DFT results

GGA-PBE predicts that Ag2PbGeSe4 (I-4, tetragonal) has a lattice parameter a of 6.137 Å, a lattice parameter c of 12.60 Å, a crystallographic density Dx of 5.678 g cm⁻³ and a ⟨dNN⟩ of 2.558 Å.
GGA-PBE predicts that MnVO4 (Cmmm, orthorhombic) (+2% biaxial strain in the (001) plane) has a volume of 10.0 A^3/atom.
GFN1-xTB (tight binding) gives InGa5N6 (Cm, monoclinic) (+2% biaxial strain in the (001) plane) a strain energy of 5.307 meV per atom and a half-trace of the in-plane stress tensor (compression negative) of 3.059 GPa.
GGA-PBE gives Fe3CoB4 (Pm, monoclinic) (-2.25% biaxial strain in the (001) plane) a net spin moment of 0.45 Bohr magnetons per atom.
GGA-PBEsol gives CaBaTi2O6 (Pmm2, orthorhombic) a crystallographic density Dx of 5.017 g cm⁻³, a ⟨dNN⟩ of 2.024 Å, a lattice parameter a of 3.882 Å, a lattice constant b of 7.755 Å and an average Ba-site bond length (4 nearest neighbors) of 2.758 Å.
DFT-LDA gives ordered Ga0.5Al0.5P (P3m1, trigonal) (-1.5% uniaxial strain along [0001]) a volume of 19.7 A^3/atom.
HSE06@PBE predicts that lead(II) selenite (PbSeO3) (P21/m, monoclinic) (+1.6% biaxial strain in the (001) plane, other dimensions held) has a computed smallest direct gap of 3.845 eV. Experiment gives unstrained PbSeO3 (P21/m) a band gap of 3.17 eV.
r²SCAN predicts that Hf4CN3 (Cmmm, orthorhombic) (+1% biaxial strain in the (100) plane) has a volume of 11.9 A^3/atom.
PBE+D3(BJ) gives Mg2AsCl (R3m, rhombohedral) (remark: doubtful) an isotropic shear modulus μ (Hill approximation) of 7.02 GPa, a VRH-averaged elastic modulus E of 19.55 GPa, a second-order elastic constant C11 of 67.28 GPa, a second-order elastic constant C12 of 47.74 GPa, a second-order elastic constant C13 of 18.37 GPa and a second-order elastic constant C33 of 24.27 GPa.
PW91 gives cadmium(II) selenide (CdSe) (Fm-3m, cubic) an average band velocity magnitude at EF of 4.144 10⁵ m/s.
GGA-PBE gives ordered Ta0.5Nb0.5W (C2/m, monoclinic) (C2/m order with 67% unlike pairs) a D(E) averaged from about 0.4 eV below to about 0.4 eV above EF of 0.717 states/eV per atom and a total energy with respect to the C2/m configuration with 44% unlike-atom pairs of 1.256 meV per atom.
GGA-PBE predicts that HfZr2Ti2N5 (Immm, orthorhombic) (+1% biaxial strain in the (001) plane) has a computed bandgap energy of 0.00 eV.